First-principles data

1. OsPtSc₂ (Fm3̄m): DFT-r2SCAN cell volume per atom 16.9 Å³ per atom
2. CaRb₂Se₄Zr (P2/m): r2SCAN+rVV10 cell volume per atom 29.1 Å³ per atom
3. AuBi₄Pd₅ (I4): DFT-r2SCAN cell volume per atom 20.9 Å³ per atom
4. OSc₂Si₂Sr₂ (I4/mmm): DFT-r2SCAN cell volume per atom 22.4 Å³ per atom
5. NiRhTi₂ (P4/mmm): DFT-r2SCAN cell volume per atom 14.0 Å³ per atom
6. MgN₆Sc₃Zr₂ (C2/m): DFT-r2SCAN cell volume per atom 11.5 Å³ per atom
7. Au8Ga (I4/mmm): DFT-r2SCAN cell volume per atom 17.4 Å³ per atom
8. AuS₂Y₄ (Cmcm): DFT-r2SCAN cell volume per atom 24.2 Å³ per atom
9. Br₆Na₂RbSc (R3): r2SCAN+rVV10 cell volume per atom 31.5 Å³ per atom
10. N₇Pa₃U (Cmcm): DFT-r2SCAN cell volume per atom 14.2 Å³ per atom
11. CrSi₃V₄ (I4/mcm): DFT-r2SCAN cell volume per atom 12.7 Å³ per atom
12. Hg₄Ra (I4/mmm): DFT-r2SCAN cell volume per atom 30.3 Å³ per atom
13. C₂S₂Sc₃Y (P3m1): DFT-r2SCAN cell volume per atom 16.3 Å³ per atom
14. Li3Cr3GeO8 (R-3m): r2SCAN+U cell volume per atom 9.4 Å³ per atom
15. Al₂Sr₃Zn₂ (Pbcm): DFT-r2SCAN cell volume per atom 28.2 Å³ per atom
16. Fe₅NiRh₆ (Cmmm): DFT-r2SCAN cell volume per atom 13.3 Å³ per atom
17. AuCaLaPt (Amm2): DFT-r2SCAN cell volume per atom 25.2 Å³ per atom
18. Cu₄Dy₃Sn₄ (Immm): DFT-r2SCAN cell volume per atom 20.4 Å³ per atom
19. BGeLa₂Pt₆ (I4mm): DFT-r2SCAN cell volume per atom 18.2 Å³ per atom
20. NiRuSnZn (F4̄3m): DFT-r2SCAN cell volume per atom 14.2 Å³ per atom
21. Li₄Se₈SmTb₃ (R3̄m): DFT-r2SCAN cell volume per atom 23.6 Å³ per atom
22. CoCrNi (Imm2): DFT-r2SCAN cell volume per atom 11.3 Å³ per atom
23. K2UAsS5 (Cmc21): r2SCAN+rVV10 cell volume per atom 27.3 Å³ per atom
24. Pu2Cl3F2 (C2/m): r2SCAN+U cell volume per atom 23.6 Å³ per atom